Simulation summary

HfTaSi (Pnma) by r²SCAN (remark: doubtful: two programs disagree under PBEsol) -> extinction coefficient k at 589 nm 2.845, extinction coefficient k at 193 nm 2.009
Zr3Sn (P63/mmc) by r²SCAN (remark: doubtful: two programs disagree under PBEsol) -> extinction coefficient k at 589 nm 3.217